In2Ag4Ca3 (20-1) surface (space group C2/m, monoclinic), CaAg termination above Ag by r2SCAN meta-GGA -> surface energy γ 0.79 J/m^2
Cu2CoB2O6 (space group P21/c), (10-2) surface, ending in O over O and Cu2CoBO2 by r2SCAN+U -> surface energy γ 0.30 J/m^2
Zr3Sr5F22 (010) surface (space group P2_12_12, orthorhombic), F (out of 4 F) termination above SrZrF, 3 F (out of 4 F), 5 F, F, Sr3Zr, F, 5 F, 4 F, SrZrF, SrZrF, 4 F and 5 F by r2SCAN meta-GGA -> surface energy γ 0.61 J/m^2
C11H10Cl2CuIN2S2 (100) surface (space group P-1, triclinic), H (out of CH) termination above S (out of CS), C (out of CH), H (out of CH), H, C, S, C (out of CS), C, C (out of CH) and H by r2SCAN+rVV10 -> surface energy γ 0.13 J/m^2